First-principles data

formula, case, method, net spin moment [μB/atom]
Co3Pt4Ni2, "(100)-oriented film, thickness: approx. 8 Å, indexing: ordered cell, substitution: Al for outermost Pt", r²SCAN, 0.92